DFT results

- magnesium manganese titanium oxide MgMnTi₂O₆ (R3, #146): PBE net magnetization 0.50 μB per atom